Calculated properties

## BaMgS₂O₈ (R-3), (10-10)-plane biaxial strain: -1.2%
r2SCAN meta-GGA results
static εr: 7

## β-germanium nitride (P6₃/m), (10-10)-plane biaxial strain: -2%
r2SCAN meta-GGA results
static εr: 9
observed: Ge3N4 (amorphous): static permittivity 8 (CVD film)

## HfSnGe2O8 (C2/m)
DFT (PBEsol) results
static εr: 17

## BaHN (I4mm)
DFT (PBEsol) results
static εr: 20

## CuCNS (P6₃mc), (10-10)-plane biaxial strain: +1%
DFT (PBEsol) results
static εr: 6

## orthorhombic zinc silicon nitride (Pna2₁), +5.4% [001]/[100] shear strain
r2SCAN meta-GGA results
static εr: 9

## HfSe₂ (hafnium diselenide) (I-42d)
r2SCAN meta-GGA results
static εr: 7
observed: HfSe2 (CdI2 type, P-3m1): static permittivity 38.2 (in the basal plane, 298 K, infrared reflectance)

## K₄BeBi₂ (R-3m)
DFT (PBEsol) results
remark: doubtful
static εr: 9

## Ba₂SeTe (R-3m), at the lattice parameters of Pb₂SeTe
r2SCAN meta-GGA results
static εr: 10

## BaSrCdMoO₆ (F-43m), at the lattice parameters of BaSrZnMoO₆
r2SCAN meta-GGA results
static εr: 53

## K₄Br₂IClF₄ (Amm2)
DFT (PBEsol) results
static εr: 8

## Mg₂PbSiP₄ (I-4)
DFT (PBEsol) results
remark: doubtful
static εr: 14